1. PbCu2O2 in C2/c, neutral Cu-site vacancy (V_Cu): DFT-r2SCAN change of the net moment by a vacancy 0.00 μB